Simulation summary

crystal  theory  remark  0 K bond dissociation energy [eV]
O atom loss from gaseous AsO₂F to form AsOF  ωB97M-V//ωB97X-D3(BJ)  not checked against measurements  2.48